r2SCAN predicts that gamma-CuMoO4 (P-1, #2) has an electrons per atom (filled shells, Cu 3d) of 9.2, a band centre from the valence band top (filled shells, Cu 3d) of -1.90 eV, an electrons per atom (filled shells, Mo 4d) of 3.4, a band centre from the valence band top (filled shells, Mo 4d) of -5.05 eV, an electrons per atom (filled shells, O 2p) of 4.8 and a band centre from the valence band top (filled shells, O 2p) of -3.56 eV.
r²SCAN+rVV10 predicts that C15H18N2O2S (P-1, #2) has an electrons per atom (filled shells, N 2p) of 3.8, a band centre from the valence band top (filled shells, N 2p) of -4.91 eV, an electrons per atom (filled shells, S 3p) of 1.6 and a band centre from the valence band top (filled shells, S 3p) of -7.24 eV.
r2SCAN gives CuAgZn4 (P4/mmm, #123) an electrons per atom (filled shells, Cu 3d) of 9.8, a band centre from the Fermi level (filled shells, Cu 3d) of -3.63 eV, an electrons per atom (filled shells, Ag 4d) of 9.9, a band centre from the Fermi level (filled shells, Ag 4d) of -5.52 eV, an electrons per atom (filled shells, Zn 3d) of 10 and a band centre from the Fermi level (filled shells, Zn 3d) of -8.00 eV.
r2SCAN predicts that BaAg4Ga2 (Cmmm, #65) has an electrons per atom (filled shells, Ga 4p) of 2.7 and a band centre from the Fermi level (filled shells, Ga 4p) of -2.32 eV.
r²SCAN+rVV10 predicts that MoO3 (Pc) has an electrons per atom (filled shells, Mo 4d) of 3.3, a band centre from the valence band top (filled shells, Mo 4d) of -4.67 eV, an electrons per atom (filled shells, O 2p) of 4.7 and a band centre from the valence band top (filled shells, O 2p) of -2.97 eV.
r2SCAN gives La2H4S (R-3m) an electrons per atom (filled shells, La 5d) of 1.8, an electrons per atom (filled shells, La 4f) of 0.2, a band centre from the valence band top (filled shells, La 4f) of -1.66 eV, an electrons per atom (filled shells, H 1s) of 1.1, a band centre from the valence band top (filled shells, H 1s) of -2.25 eV and an electrons per atom (filled shells, S 3p) of 4.7.
r²SCAN+U gives ZnNiFeF6 (P42nm, #102) an electrons per atom (filled shells, Zn 3d) of 10, a band centre from the valence band top (filled shells, Zn 3d) of -5.44 eV, an electrons per atom (filled shells, Ni 3d) of 8.1, a band centre from the valence band top (filled shells, Ni 3d) of -3.88 eV, an electrons per atom (filled shells, Fe 3d) of 6.1 and a band centre from the valence band top (filled shells, Fe 3d) of -3.26 eV.
r²SCAN+U gives SrLaTi2O6 (I-42m, #121) an electrons per atom (filled shells, O 2p) of 5.0 and a band centre from the Fermi level (filled shells, O 2p) of -5.60 eV.
r2SCAN predicts that MnRhIrPt (Pmmm) has an electrons per atom (filled shells, Mn 3d) of 5.5, a band centre from the Fermi level (filled shells, Mn 3d) of -2.86 eV, an electrons per atom (filled shells, Rh 4d) of 8.3, a band centre from the Fermi level (filled shells, Rh 4d) of -2.81 eV, an electrons per atom (filled shells, Ir 5d) of 8.0 and a band centre from the Fermi level (filled shells, Ir 5d) of -3.08 eV.
r2SCAN predicts that A15 Mo3Si (Pm-3n, #223) has an electrons per atom (filled shells, Mo 4d) of 5.3, a band centre from the Fermi level (filled shells, Mo 4d) of -3.17 eV, an electrons per atom (filled shells, Si 3p) of 2.8 and a band centre from the Fermi level (filled shells, Si 3p) of -4.45 eV.
r2SCAN gives Sc3Cu2Ga2 (Immm, #71) an electrons per atom (filled shells, Sc 3d) of 1.8, a band centre from the Fermi level (filled shells, Sc 3d) of -1.70 eV, an electrons per atom (filled shells, Cu 3d) of 9.7, a band centre from the Fermi level (filled shells, Cu 3d) of -3.32 eV, an electrons per atom (filled shells, Ga 4s) of 1.3 and a band centre from the Fermi level (filled shells, Ga 4s) of -6.54 eV.
r²SCAN+U predicts that CoMn5(PO4)6 (P1, #1) has an electrons per atom (filled shells, O 2p) of 5.1 and a band centre from the valence band top (filled shells, O 2p) of -3.82 eV.
r2SCAN gives Y6PtSe4 (Cmcm, #63) an electrons per atom (filled shells, Y 4d) of 2.1, a band centre from the Fermi level (filled shells, Y 4d) of -2.98 eV, an electrons per atom (filled shells, Pt 5d) of 8.9, a band centre from the Fermi level (filled shells, Pt 5d) of -3.45 eV, an electrons per atom (filled shells, Se 4p) of 4.6 and a band centre from the Fermi level (filled shells, Se 4p) of -5.04 eV.
r2SCAN predicts that Ba3Mg2Au4Ga2 (P-3m1, #164) has an electrons per atom (filled shells, Ba 5p) of 6.0, a band centre from the Fermi level (filled shells, Ba 5p) of -13.86 eV, an electrons per atom (filled shells, Au 5d) of 9.8, a band centre from the Fermi level (filled shells, Au 5d) of -4.83 eV, an electrons per atom (filled shells, Ga 4s) of 1.6 and a band centre from the Fermi level (filled shells, Ga 4s) of -6.06 eV.
r2SCAN gives TaPtGa (P63/mmc, #194) an electrons per atom (filled shells, Ta 5d) of 3.9, a band centre from the Fermi level (filled shells, Ta 5d) of -2.97 eV, an electrons per atom (filled shells, Pt 5d) of 8.8, a band centre from the Fermi level (filled shells, Pt 5d) of -4.43 eV, an electrons per atom (filled shells, Ga 4s) of 1.1 and a band centre from the Fermi level (filled shells, Ga 4s) of -7.93 eV.
r2SCAN gives Hf8C3N3S2 (P-3m1) an electrons per atom (filled shells, Hf 5d) of 2.6, a band centre from the Fermi level (filled shells, Hf 5d) of -4.24 eV, an electrons per atom (filled shells, C 2p) of 3.3, a band centre from the Fermi level (filled shells, C 2p) of -3.86 eV, an electrons per atom (filled shells, N 2p) of 4.1 and a band centre from the Fermi level (filled shells, N 2p) of -5.98 eV.
r2SCAN gives BaPt4Ga6 (P-6m2) an electrons per atom (filled shells, Ga 4p) of 2.1 and a band centre from the Fermi level (filled shells, Ga 4p) of -3.98 eV.
r²SCAN+U gives La2NiPdO6 (R-3, #148) an electrons per atom (filled shells, Pd 4d) of 7.9, a band centre from the valence band top (filled shells, Pd 4d) of -3.60 eV, an electrons per atom (filled shells, O 2p) of 4.9 and a band centre from the valence band top (filled shells, O 2p) of -2.48 eV.
r2SCAN predicts that Sc3Hf3TaN8 (R-3m, #166) has an electrons per atom (filled shells, N 2p) of 4.2 and a band centre from the Fermi level (filled shells, N 2p) of -4.54 eV.
r²SCAN+U predicts that NpV2O6 (C2/m, #12) has an electrons per atom (filled shells, Np 6d) of 1.3, a band centre from the valence band top (filled shells, Np 6d) of -4.76 eV, an electrons per atom (filled shells, Np 5f) of 3.7, a band centre from the valence band top (filled shells, Np 5f) of -1.49 eV, an electrons per atom (filled shells, V 3d) of 2.9 and a band centre from the valence band top (filled shells, V 3d) of -3.69 eV.
r2SCAN gives Ba2PtRhO6 (C2/m, #12) an electrons per atom (filled shells, O 2p) of 5.0 and a band centre from the Fermi level (filled shells, O 2p) of -3.36 eV.
r2SCAN predicts that La3Zr (I4/mmm, #139) has an electrons per atom (filled shells, La 5d) of 2.5, a band centre from the Fermi level (filled shells, La 5d) of -1.04 eV, an electrons per atom (filled shells, La 4f) of 0.1, a band centre from the Fermi level (filled shells, La 4f) of -0.61 eV, an electrons per atom (filled shells, Zr 4d) of 2.8 and a band centre from the Fermi level (filled shells, Zr 4d) of -0.84 eV.
r²SCAN+U predicts that LiAc3Co2O9 (P-3m1, #164) has an electrons per atom (filled shells, Co 3d) of 6.9, a band centre from the valence band top (filled shells, Co 3d) of -3.51 eV, an electrons per atom (filled shells, Ac 6d) of 1.0, a band centre from the valence band top (filled shells, Ac 6d) of -2.49 eV, an electrons per atom (filled shells, Ac 5f) of 0.4 and a band centre from the valence band top (filled shells, Ac 5f) of -2.17 eV.
r2SCAN predicts that Hf(Se2O5)(SeO4) (Cc) has an electrons per atom (filled shells, Hf 5d) of 1.7, a band centre from the valence band top (filled shells, Hf 5d) of -3.80 eV, an electrons per atom (filled shells, Se 4p) of 1.8, a band centre from the valence band top (filled shells, Se 4p) of -5.10 eV, an electrons per atom (filled shells, O 2p) of 4.8 and a band centre from the valence band top (filled shells, O 2p) of -2.51 eV.